Computed values

fluorinated monoclinic HfO2(-111), with 18.3 F per nm², surface Hf atom (bonded to 5 F and 2 O, and to C of the adsorbate; 0.8 Å below the adsorbate-free surface's top heavy atom) beside intact adsorbed MgCp2, coverage 0.76 per nm²; HSE06 ΔSCF on r2SCAN+rVV10 geometries (remark: its lab check passed, but had no case like this; the surface is metastable, as it has a lower form; partly dissociated, with a bond stretched by over 18%; its calibration, in a metal, may not carry over; a bond of the surface opens; less sure, as electrons probably drifted into a level that the hole pulls down; less sure for a transition metal in a compound); Hf 4f7/2 core-level binding energy (CLBE, from the surface's pre-adsorption vacuum level, aligned to one measured peak): 25.37 eV